First-principles data

HSE06+D3 gives C10H5Cl2NO2 in #2 (P = 3 GPa) (remark: doubtful: two programs disagree under rVV10) a reciprocal of the direction-averaged inverse hole effective mass of 4.517 mₑ. GGA-PBEsol predicts that ordered Mo0.5W0.5N2 in #187 (biaxially strained by +3% in the (11-20) plane, cell otherwise fixed) has a calculated energy band gap of 0.80 eV. HSE predicts that AgAu3Pb in #15 has a volume per atom of 19.7 Å³/atom. r²SCAN gives a sheet of OsReO6 (+1.6% biaxial strain in its plane) (remark: doubtful) an E_vac − EF of 6.14 eV. r²SCAN predicts that ordered HgSe0.5Te0.5 in #160 has an arithmetic mean of the Voigt and Reuss shear moduli of 13.41 GPa, a Hill-averaged Young's modulus of 36.55 GPa, a C11 of 66.98 GPa, a C12 of 35.33 GPa, a C13 of 30.71 GPa and a C33 of 71.98 GPa. PET-OMat-S+D3(BJ) (machine-learned potential) predicts that In2Ga5Sb7 in #160 has a lowest zone-center optical phonon frequency (negative if imaginary) of 22.25 cm-1. r²SCAN+rVV10 gives C8H24Cl2AuN4O8 in #2 a mean density of states in a window of roughly ±0.4 eV centred on EF of 0.060 states/eV per atom. HSE gives W3Si2 in P4/mbm (on the lattice of Nb3Si2) a mean density of states in a window of roughly ±0.2 eV centred on EF of 0.484 states/eV per atom, an arithmetic mean of the Voigt and Reuss shear moduli of 58.21 GPa, a Hill-averaged Young's modulus of 156.9 GPa, a C11 of 237.6 GPa, a C12 of 155.2 GPa and a C13 of 142.9 GPa. r²SCAN predicts that BaSrCuP2 in #36 has a density ρ of 4.276 g/cm^3, a mean NN distance of 2.638 Å, a unit-cell parameter a of 4.141 Å, a lattice parameter b of 17.63 Å, a lattice constant c of 7.458 Å and an average distance from the Cu site to its 4 nearest neighbors of 2.553 Å. HSEsol gives Co2ZrSi2 in #139 (biaxially strained by +3% in the (100) plane, cell otherwise fixed) a calculated energy band gap of 0.00 eV. mBEEF gives Mg3P2 in #12 a calculated direct band gap of 2.605 eV. Measurements on Mg3P2 (Ia-3) find a band gap of 1.6 eV (approximate value). MEAM (force field) predicts that CoCu in Cmmm (at 2 GPa) has a volume per atom of 11.6 Å³/atom. PET-OMat-S (machine-learned potential) gives Cs2MnF6 in #164 a volume per atom of 19.4 Å³/atom. optB88-vdW predicts that Ca3La6BC2Ga3 in #12 has a mean density of states in a window of roughly ±0.4 eV centred on EF of 0.948 states/eV per atom. MACE-MPA-0 (machine-learned potential) gives Cu2AgIn4 in #166 an arithmetic mean of the Voigt and Reuss shear moduli of 16.17 GPa, a Hill-averaged Young's modulus of 44.00 GPa, a C11 of 68.69 GPa, a C12 of 44.38 GPa, a C13 of 40.53 GPa and a C33 of 85.70 GPa. vdW-DF-C09 gives MoIr7 in #187 a mean density of states in a window of roughly ±0.2 eV centred on EF of 0.963 states/eV per atom.